We ran at 0 K, r2SCAN on ordered Ga0.5Al0.5N (#156) and found that its largest linear electro-optic coefficient at constant strain is 1.37 pm/V, its largest clamped electro-optic figure of merit n³r/ε with ε along the field is 1.52 pm/V and its clamped (n³r)_max is 14.7 pm/V.
We ran DFT (r2SCAN) on AgScO2 (P63/mmc) and found that its ρ_calc is 5.57 g/cm^3, its energy relative to the most stable decomposition products is -32 meV/atom and its cohesion energy is 5.64 eV/atom.
When Mg2CdZn2Se5 (Imm2) is calculated with r2SCAN+rVV10, the ρ_calc is 4.57 g/cm^3, the energy relative to the most stable decomposition products is 21 meV/atom and the cohesion energy is 3.23 eV/atom.
We ran DFT (PBEsol) on the (100) surface of Sr2Au3Bi (P21/m) and found that its surface energy σ is 0.66 J/m2.
We ran r2SCAN+rVV10 on the (130) surface of Pm4HgS2 (Cmcm) and found that its surface energy σ is 0.98 J/m2.
We ran DFT (r2SCAN) on CuBa2S3 (#63) and found that its G is 19 GPa and its modulus of elasticity is 49 GPa.
We ran DFT (r2SCAN) on Ga4HgSb4Te (#8) (carriers: holes, per-atom: 0.05) and found that its r2SCAN Tc for p-type doping of 0.05 holes per atom is 0.0 K, its Tc (anisotropic, r2SCAN, 0.05 holes/atom) is 0.0 K, its EPC constant λ at a p-type doping level of 0.05 holes/atom (r2SCAN) is 0.24 and its ω_log (r2SCAN, 0.05 holes/atom) is 11.1 meV.
We ran hybrid DFT (HSE06) on thorium tellurite (#14) (temperature: 300) and found that its HSE06 lattice thermal conductivity κ_lat in the c direction at 300 K from the phonon Boltzmann equation is 1.36 W/m·K.
When BiAuBa2 (#225) is calculated with r2SCAN+rVV10, the ρ_calc is 7.97 g/cm^3, the energy relative to the most stable decomposition products is 24 meV/atom and the cohesion energy is 3.73 eV/atom.
When Ba7Cu5 (C2/m) is calculated with DFT (r2SCAN), the ρ_calc is 4.47 g/cm^3, the energy relative to the most stable decomposition products is 143 meV/atom, the cohesion energy is 2.70 eV/atom and the D(EF) is 0.76 per eV per atom.
When In2GeS (#122) is calculated with HSEsol, the formation energy from the elements is -0.28 eV/atom.
We ran r2SCAN+rVV10 on the (001) surface of BaIn2Sb4 (Pnma) and found that its VBM depth below vacuum is 3.38 eV.